r²SCAN+rVV10 gives the band of the antisymmetric N-H stretch of weakly hydrogen-bonded NH2 bonded to Al (6 modes per cell) at the reacting site before the step N-H* + HfCl4 → N-HfCl3* + HCl on AlN(10-10) with 1 ML NH2 atop surface Al and 1 ML H atop surface N (one per site) (cell area 0.9 nm²) an intensity-weighted ⟨ν̃_harm⟩ of 3554 cm-1 and a harmonic frequency of the deuterated isotopologue (D replacing H) of 2612 cm-1.
r²SCAN+rVV10 gives the band of the Mo-F stretch of F bonded to Mo (one mode per cell) at the reacting site after the step MoF6 → MoF5* + F* on bare (0001)-oriented Ru (cell area 1.0 nm²) (remark: such values missed their lab check in r2SCAN+rVV10; the product may have lower forms) an ω_harm of 680 cm-1.
RPBE at r²SCAN's lattice gives a complex of interstitial H and a substitutional Ge impurity at the Ga site in hexagonal GaN (charge 0, Cs symmetry, local vibrational mode: the 2nd highest of 3) a harmonic vibrational wavenumber of 1357 cm-1.
PBEsol at r²SCAN's lattice predicts that a complex of interstitial H and a substitutional C impurity at the Si site in β-Si3N4 (P63/m) (charge +1, C1 symmetry, local vibrational mode: the highest of 5, mainly a stretch of N-H) has a harmonic vibrational wavenumber of 3346 cm-1.
RPBE at r²SCAN's lattice predicts that C on O's site in monoclinic HfO2 (P21/c) (charge +4, at a 3-fold site of O, C1 symmetry, local vibrational mode: the 3rd highest of 3) (remark: its lab check passed, but had no case like this; may lie within the host's longitudinal optical band) has a harmonic vibrational wavenumber of 839 cm-1.
RPBE at r²SCAN's lattice predicts that interstitial N in diamond cubic Si (Fd-3m) (charge +1, C2v symmetry, local vibrational mode: the 2nd highest of 2) has a harmonic wavenumber for a supercell of 64 lattice sites with single-k-point sampling of 808 cm-1.
rev-vdW-DF2 gives the band of the bend of OH bonded to two Al and Hf (the higher in wavenumber of 2 such; 2 modes per cell) at the reacting site before the step O-HfCl3* + H2O → O-HfCl2(OH)* + HCl (earlier: HfCl4 binds at O-H and loses Cl as HCl) on hydroxylated α-Al2O3(0001), with 15.3 bridging OH per nm² (1.4 nm² cell) (remark: such values missed their lab check in r2SCAN+rVV10) an intensity-weighted ⟨ν̃_harm⟩ of 1090 cm-1.
rev-vdW-DF2 gives the band of the C-C stretch of CH bonded to two C and Hf (mixed with the bend of CH bonded to two C and Hf; the highest in wavenumber of 3 such; 2 modes per cell) at the reacting site after the step O-H* + Hf(MeCp)2Me(OMe) → O-Hf(MeCp)2(OMe)* + CH4 on α-cristobalite SiO2(101) slab bearing 4.9 single silanols (≡Si-OH) per square nanometer of surface (cell area 1.6 nm²) (remark: such values missed their lab check in r2SCAN+rVV10; the product may have lower forms) an intensity-weighted ⟨ν̃_harm⟩ of 1489 cm-1.
r²SCAN gives a complex of the C self-interstitial and a substitutional B impurity at the Si site in 4H-SiC (P63mc) (4H polytype, charge 0, Cs symmetry, local vibrational mode: the 5th highest of 5, mostly of atoms other than the defect's C and B, in a phonon gap) (remark: its lab check passed, but had no case like this) a harmonic vibrational wavenumber of 687 cm-1 and an ω_harm (¹²C → ¹³C at one C 1.52 Å from defect C) of 668 cm-1.
PBEsol at r²SCAN's lattice gives a complex of interstitial H and a substitutional Cd impurity at the Ga site in zinc-blende GaP (charge 0, C3v symmetry, local vibrational mode: the highest of 4, mainly a stretch of P-H) a harmonic wavenumber for a supercell of 64 lattice sites with single-k-point sampling of 2433 cm-1.
ωB97X-D3(BJ) predicts that gaseous SbHF2 (name: difluorohydridoantimony) has a harmonic frequency 1 of 6 (lowest to highest) of 208 cm-1, a harmonic frequency 2 of 6 (lowest to highest) of 628 cm-1, a harmonic frequency 3 of 6 (lowest to highest) of 646 cm-1, a harmonic frequency 4 of 6 (lowest to highest) of 669 cm-1, a harmonic frequency 5 of 6 (lowest to highest) of 708 cm-1 and a harmonic frequency 6 of 6 (lowest to highest) of 1982 cm-1.
r²SCAN+rVV10 predicts that the band of the antisymmetric Si-Cl stretch of Cl bonded to Si (one mode per cell) at the reacting site after the step SiH2Cl2(g) → SiHCl2* + H* (at the two atoms of one dimer (bare Si and bare Si)) on clean Si0.75Ge0.25(001)-2×1 (2.4 nm² cell) (remark: the product may have lower forms) has an ω_harm of 564 cm-1.
ωB97X-D3(BJ) gives gaseous HfF2Cl (name: chlorodifluorohafnium) a harmonic frequency 1 of 6 (lowest to highest) of 55 cm-1, a harmonic frequency 2 of 6 (lowest to highest) of 106 cm-1, a harmonic frequency 3 of 6 (lowest to highest) of 147 cm-1, a harmonic frequency 4 of 6 (lowest to highest) of 386 cm-1, a harmonic frequency 5 of 6 (lowest to highest) of 642 cm-1 and a harmonic frequency 6 of 6 (lowest to highest) of 648 cm-1.
HSE06 at r²SCAN's lattice predicts that a complex of interstitial H and interstitial H in hafnon (HfSiO4) (charge 0, C2 symmetry, local vibrational mode: the highest of 2, mainly a stretch of H-H) has a harmonic vibrational wavenumber of 4466 cm-1.
r²SCAN predicts that a complex of interstitial H and interstitial F in zinc-blende Si0.5Ge0.5 (an ordered alloy, charge 0, C3v symmetry, local vibrational mode: the highest of 5, mainly a stretch of Ge-H) (remark: rough, as the stretch pulls hard on its neighbours) has a harmonic vibrational wavenumber of 1986 cm-1, a harmonic wavenumber for a supercell of 64 lattice sites with single-k-point sampling of 1988 cm-1 and a harmonic frequency with the defect's H replaced by D of 1410 cm-1.
GGA-PBEsol predicts that the band of the wag of SiH2 bonded to Ge and Si (mixed with the twist of SiH2 bonded to Ge and Si; one mode per cell) at the reacting site after the step Si2H6(g) → Si2H5* + H* (at neighbouring atoms of two dimers in one row (bare Ge and bare Ge)) on clean 2×1-reconstructed Ge(001) surface (cell area 2.6 nm²) (remark: the product may have lower forms) has an ω_harm of 624 cm-1.
ωB97X-D3(BJ) predicts that gaseous Te(OH)⁻ (singlet, anion of: hydroxotellurium) has a harmonic frequency 1 of 3 (lowest to highest) of 525 cm-1, a harmonic frequency 2 of 3 (lowest to highest) of 945 cm-1 and a harmonic frequency 3 of 3 (lowest to highest) of 3901 cm-1.
ωB97X-D3(BJ) predicts that gaseous GaFCl2 (name: dichlorofluorogallium) has a harmonic frequency 1 of 6 (lowest to highest) of 123 cm-1, a harmonic frequency 2 of 6 (lowest to highest) of 163 cm-1, a harmonic frequency 3 of 6 (lowest to highest) of 168 cm-1, a harmonic frequency 4 of 6 (lowest to highest) of 420 cm-1, a harmonic frequency 5 of 6 (lowest to highest) of 493 cm-1 and a harmonic frequency 6 of 6 (lowest to highest) of 716 cm-1.
r²SCAN predicts that interstitial H next to interstitial O in beta-Ga2O3 (C2/m) (charge +1, at a 3-fold site of O, C1 symmetry, local vibrational mode: the 3rd highest of 4, mainly a stretch of O-O) (remark: its lab check passed, but had no case like this) has a harmonic vibrational wavenumber of 1046 cm-1, a harmonic wavenumber for a supercell of 80 lattice sites with single-k-point sampling of 1048 cm-1, a harmonic frequency with the defect's H replaced by D of 1044 cm-1, an ω_harm (¹⁶O→¹⁸O at defect O) of 1016 cm-1 and a harmonic LVM frequency (¹⁸O instead of ¹⁶O on one atom 1.43 Å away from the defect oxygen) of 1021 cm-1.
r²SCAN gives a complex of a substitutional Ti impurity at the Zr site and a substitutional C impurity at the O site in monoclinic ZrO2 (P21/c) (charge +2, at a 3-fold site of O, C1 symmetry, local vibrational mode: the only one) (remark: its lab check passed, but had no case like this) a harmonic vibrational wavenumber of 903 cm-1 and a vibrational frequency in the harmonic approximation with the defect's C labelled as ¹³C rather than ¹²C of 880 cm-1.
rev-vdW-DF2 gives the band of the scissor of CH2 bonded to C and S (one mode per cell) at the reacting site after the step EtSH → SEt* + H* (EtSH dissociates at a bond to H) on bare (0001)-oriented Co (cell area 0.8 nm²) (remark: such values missed their lab check in r2SCAN+rVV10; the product may have lower forms) an ω_harm of 1402 cm-1.
ωB97X-D3(BJ) gives gaseous MnO2Cl⁺ (doublet, cation of: chlorodioxomanganese) a harmonic frequency 1 of 6 (lowest to highest) of 61 cm-1, a harmonic frequency 2 of 6 (lowest to highest) of 193 cm-1, a harmonic frequency 3 of 6 (lowest to highest) of 307 cm-1, a harmonic frequency 4 of 6 (lowest to highest) of 498 cm-1, a harmonic frequency 5 of 6 (lowest to highest) of 630 cm-1 and a harmonic frequency 6 of 6 (lowest to highest) of 678 cm-1.
ωB97X-D3(BJ) predicts that gaseous Ti(OH)⁻ (triplet, anion of: hydroxotitanium) has a harmonic frequency 1 of 3 (lowest to highest) of 443 cm-1, a harmonic frequency 2 of 3 (lowest to highest) of 576 cm-1 and a harmonic frequency 3 of 3 (lowest to highest) of 3876 cm-1.
GGA-PBEsol predicts that the band of the bend of CH bonded to two C (mixed with the bend of CH bonded to two C and Cu; bend of NH bonded to C and two Cu; the 2nd highest in wavenumber of 8 such; one mode per cell) at the reacting site after the step aniline → NHPh* + H* (aniline dissociates at a bond to H) on bare (111)-oriented Cu (cell area 0.9 nm²) (remark: such values missed their lab check in r2SCAN+rVV10; the product may have lower forms) has an ω_harm of 1269 cm-1.
HSE06 at r²SCAN's lattice predicts that Na on Zn's site next to interstitial H in zinc-blende ZnS (F-43m) (charge 0, C3v symmetry, local vibrational mode: the 3rd highest of 8, 2-fold degenerate) has a harmonic wavenumber for a supercell of 64 lattice sites with single-k-point sampling of 385 cm-1.
ωB97X-D3(BJ) gives gaseous AlF2⁺ (singlet, cation of: aluminium difluoride) a harmonic frequency 1 of 4 (lowest to highest) of 188 cm-1, a harmonic frequency 2 of 4 (lowest to highest) of 192 cm-1, a harmonic frequency 3 of 4 (lowest to highest) of 763 cm-1 and a harmonic frequency 4 of 4 (lowest to highest) of 1168 cm-1.
HSE06 at r²SCAN's lattice gives a complex of an O monovacancy and a substitutional B impurity at the Mg site in MgO (Fm-3m) (charge +3, Cs symmetry, local vibrational mode: the highest of 4, mainly a stretch of O-B) (remark: its lab check passed, but had no case like this) a harmonic vibrational wavenumber of 1208 cm-1.